Simulation summary

The nitrogen-hydrogen pair (N_B–H_i) in h-boron nitride (at the measured lattice, charge -2, spin 1/2, about C1 symmetry, nucleus: B with 4 N at 1.53 to 1.56 Å, 1.56 Å from the atom with the most spin) was studied in r²SCAN on HSE06 geometries, where its e²qQ/h for ¹¹B equals 0.74 MHz and its Voronoi atomic spin population ρ equals -0.002 electrons.